DFT results

With r²SCAN, we obtain for the (100) surface of Cd2SSe in P4/nmm (6.0 Å film) (remark: doubtful) a work function of 4.92 eV.
With PBEsol, we obtain for the (101) BaMn₂P₂ surface in I4/mmm (d_slab = 3.6 Å) a work function of 3.98 eV.
Calculations on a sheet of Hf₂ZrSnSe₈ with PBEsol yield a work function of 5.66 eV.
With PBEsol, we obtain for the (110) fcc actinium surface (d_slab = 11.7 Å) a work function of 2.83 eV.
Calculations on the (010) TiGeSi surface in C2/c (d_slab = 4.2 Å) with PBE yield a work function of 4.49 eV.
Calculations on the (101̄0) AuCuSb₂ surface in P3̄m1 (d_slab = 11.1 Å) with PBEsol yield a work function of 4.42 eV.
With PBE, we obtain for the (010) ordered Hf₀.₅Ti₀.₅WO₄ surface in Cmmm (d_slab = 3.4 Å) a work function of 4.64 eV.
With PBEsol, we obtain for the (112̄0) Co₂NiSi₆ surface in P3̄m1 (d_slab = 5.6 Å) a work function of 4.90 eV.
Calculations on the (112̄0) CdGePAs surface in R3m (d_slab = 6.2 Å) with PBEsol yield a work function of 5.10 eV.
Calculations on the (10-10) surface of Ti3CN2 in P-3m1 (5.2 Å film) with optB88-vdW yield a work function of 4.09 eV.
Calculations on the (112̄0) InB₃P₂Sb₂ surface in R3m (d_slab = 5.6 Å) with PBE+D3(BJ) yield a work function of 4.89 eV.
With r2SCAN+rVV10, we obtain for the (110) MnFeNi surface in I4mm (d_slab = 3.4 Å) a work function of 4.45 eV.
With PBE, we obtain for the (001) orthorhombic palladium monosilicide surface (d_slab = 9.1 Å) a work function of 4.66 eV.
Calculations on the (110) RuCoPtNi surface in P4mm (d_slab = 7.4 Å) with r²SCAN (remark: doubtful) yield a work function of 4.98 eV.
With PBE, we obtain for the (11-20) surface of NiHI in P63/mmc (6.6 Å film) a work function of 5.19 eV.
Calculations on the (112̄0) CoNi₂Si₆ surface in P3̄m1 (d_slab = 3.8 Å) with PBE yield a work function of 4.42 eV.
Experiment gives Tc (P63/mmc) a work function of 4.88 eV (polycrystal). Calculations on the (101̄0) hcp technetium surface in P6₃/mmc (d_slab = 4.7 Å) with PBE yield a work function of 4.55 eV.
With r2SCAN+rVV10, we obtain for the (010) FeCoB₂ surface in Amm2 (d_slab = 5.7 Å) (remark: doubtful) a work function of 4.55 eV.
With r²SCAN, we obtain for a (100) film of ordered W₀.₅Mo₀.₅Si₂ (thickness ≈ 9 Å, indexed as {110} in the underlying tetragonal cell, V substituted for the outermost Mo) (remark: doubtful) a work function of 4.17 eV.
Calculations on the (100) Fe₂GaAs surface in P2₁ (d_slab = 13.6 Å) with LDA (remark: doubtful) yield a work function of 4.72 eV.
With HSEsol, we obtain for a Bi-on-Se substitution (site 3 of 3) in a sheet of ordered Sb₂Se₁.₅Te₁.₅ (1/6 substitution) (remark: doubtful) a work function of 5.18 eV.
With PBEsol, we obtain for a (10-10) film of ordered W₀.₅Mo₀.₅Ge (approximately 8 Å thick, with P on the outermost Ge sites) a work function of 4.74 eV.
Calculations on the (110) zincblende gallium bismuthide surface (d_slab = 13.4 Å) with PBEsol yield a work function of 4.12 eV.
Calculations on a (001) film of PdAs2 (about 9 Å thick) with rVV10 yield a work function of 4.98 eV.